Simulation summary

compound  space group  case  functional  result
LaCuF6  R-3m  -  mBJ  net moment 0.25 μB/atom
In2Ga2PSb3  P3m1  on the lattice of In2Ga2AsSb3  DFT-LDA  computed band gap 0.00 eV